Calculations on a Te_{Sb}⁰ center in Bi₂GeSb₂Te₇ (space group P3̄m1, trigonal) (36-atom supercell) with rev-vdW-DF2 (remark: doubtful) yield a net magnetic moment of the simulation cell (spin only) of 0.142 μB and a maximum spin magnetic moment on a single atom of 0.019 μB.
With LAK, we obtain for Fe substituting for Si (site 4 of 4) in TiSiC2 (space group P3m1) (1 in 12) a net magnetic moment of the simulation cell (spin only) of 4 μB and a maximum spin magnetic moment on a single atom of 3.241 μB.
With PBE, we obtain for a neutral Mg-on-Ga antisite (4-fold site) in Mg2Ga3AlO8 (space group Cm) (28-atom cell) (remark: doubtful) a net magnetic moment of the simulation cell (spin only) of 0.999 μB.
With PBE, we obtain for Co substituting for Ru in RuAsP (space group Pmn21) (1 in 8) (remark: doubtful) a net magnetic moment of the simulation cell (spin only) of 0.969 μB.
Calculations on Pb substituting for Al in AlBN2 (space group P-4m2) (1 in 8) with PBE yield a net magnetic moment of the simulation cell (spin only) of 1 μB and a maximum spin magnetic moment on a single atom of 0.173 μB.
With optB86b-vdW, we obtain for a Sbᵢ⁰ center in MnSb₂Se₄ (space group P1̄, triclinic) (28-atom supercell) (remark: not the ground state) a net magnetic moment of the simulation cell (spin only) of 18.99 μB and a maximum spin magnetic moment on a single atom of 4.166 μB.
Calculations on a Sb_{Sn} center in CaLa₂O₆Sn (space group R3̄, rhombohedral) (1/4 substitution) with PBE yield a net magnetic moment of the simulation cell (spin only) of 0.936 μB and a maximum spin magnetic moment on a single atom of 0.234 μB.
With PBE, we obtain for a N_{O} center (next to 2 Nb and 1 Ta) in NbO₅Ta (space group Pmn2₁, orthorhombic) (1/20 substitution) a net magnetic moment of the simulation cell (spin only) of 1.001 μB and a maximum spin magnetic moment on a single atom of 0.452 μB.
Calculations on an O_{N} center (next to 6 In) in AlInN₃Sc (space group P3̄m1, trigonal) (1/24 substitution) with PBE (remark: doubtful) yield a net magnetic moment of the simulation cell (spin only) of 0.189 μB and a maximum spin magnetic moment on a single atom of 0.017 μB.
With PW91, we obtain for a Se_{I} center in Cl₂INa₃ (space group P3̄m1, trigonal) (1 in every 4, with +2.4% equibiaxial strain parallel to (0001) in the ordered crystal's frame) (remark: doubtful) a net magnetic moment of the simulation cell (spin only) of 1 μB.
Calculations on AlSn₇Te₈ (space group I4/mmm, tetragonal) (pair in the far arrangement) with PBE (remark: doubtful) yield a net magnetic moment of the simulation cell (spin only) of 0.004 μB.
Calculations on a V_{Hf}⁰ center in polar orthorhombic hafnia (space group Pca2₁, orthorhombic) (24-atom supercell) with r2SCAN yield a net magnetic moment of the simulation cell (spin only) of 4 μB and a maximum spin magnetic moment on a single atom of 0.766 μB.
Calculations on a V_{Al}⁰ center (site 2 of 3) in Al₃O₆Sc (space group R3, rhombohedral) (40-atom supercell) with PBEsol yield a net magnetic moment of the simulation cell (spin only) of 2.999 μB and a maximum spin magnetic moment on a single atom of 0.327 μB.
With PBEsol, we obtain for W substituting for Ta in Li5TaO5 (space group C2/m) (1 in 6) a net magnetic moment of the simulation cell (spin only) of 1 μB.
Calculations on Cd substituting for Al (site 1 of 7) in InAl7N8 (space group P3m1) (3.57% Cd) with PBE (remark: doubtful: the moment doesn't fit the electron count, so bands are partly filled on this k-mesh) yield a net magnetic moment of the simulation cell (spin only) of 0.665 μB and a maximum spin magnetic moment on a single atom of 0.139 μB.
With PBEsol, we obtain for vanadium incorporated on the Hf sublattice in Hf₂O₆PbSr (space group I4̄2m, tetragonal) (1/8 substitution) a net magnetic moment of the simulation cell (spin only) of 1 μB and a maximum spin magnetic moment on a single atom of 0.764 μB.
With PBE+D3(BJ), we obtain for a V_{Br}⁰ center in antimony oxybromide (SbOBr) (space group P4/nmm, tetragonal) (24-atom supercell) (remark: doubtful: the moment doesn't fit the electron count, so bands are partly filled on this k-mesh) a net magnetic moment of the simulation cell (spin only) of 0.626 μB and a maximum spin magnetic moment on a single atom of 0.037 μB.
Calculations on Se substituting for As (site 2 of 2) in Al3NPAs (space group P3m1) (1 in 8) with HSE06 (remark: doubtful) yield a net magnetic moment of the simulation cell (spin only) of 0.000 μB and a maximum spin magnetic moment on a single atom of 0.000 μB.
Calculations on a V_{Si}⁰ center in low cristobalite (silicon dioxide) (24-atom supercell) with PBE yield a net magnetic moment of the simulation cell (spin only) of 4 μB.
Calculations on a V_{Sb}⁰ center (site 2 of 7) in Al₂Ga₄InSb₇ (space group P1, triclinic) (28-atom supercell) with PBE (remark: doubtful) yield a net magnetic moment of the simulation cell (spin only) of 0.320 μB and a maximum spin magnetic moment on a single atom of 0.037 μB.
With PW91, we obtain for a Ge_{Sb} center in CsHgSb (space group P6₃/mmc, hexagonal) (1/8 substitution) (remark: doubtful: the moment doesn't fit the electron count, so bands are partly filled on this k-mesh) a net magnetic moment of the simulation cell (spin only) of 0.557 μB and a maximum spin magnetic moment on a single atom of 0.127 μB.
With PBEsol, we obtain for B substituting for C (site 2 of 2) in GeC3O8 (space group C2) (1 in 6) a net magnetic moment of the simulation cell (spin only) of 0.999 μB and a maximum spin magnetic moment on a single atom of 0.121 μB.
With PBE+D3+U, we obtain for Hg substituting for Tl (next to 3 Se and 1 Tl) in Tl2Ga2Se3Te (space group P3m1) (1 in 8) (remark: doubtful) a net magnetic moment of the simulation cell (spin only) of 0.000 μB and a maximum spin magnetic moment on a single atom of 0.000 μB.
With PBEsol, we obtain for a Ge_{In} center (next to 1 As and 3 P) in AsIn₂P (space group P3m1, trigonal) (Ge doping level: 5.56%) (remark: doubtful) a net magnetic moment of the simulation cell (spin only) of 0.209 μB and a maximum spin magnetic moment on a single atom of 0.024 μB.